Calculated properties

bare α-Al2O3(0001), reaction AlCl3(TMEDA)* + 3 H* (on O) → Al vacancy holding 3 H + AlCl3(TMEDA)(g) (TMEDA = tetramethylethylenediamine) at a top Al atom (originally bonded to 3 O), 1.37 nm² cell by ωB97M-V//r²SCAN+rVV10 (remark: not checked against measurements; a state may be metastable) => desorption energy of the etch product 3.58 eV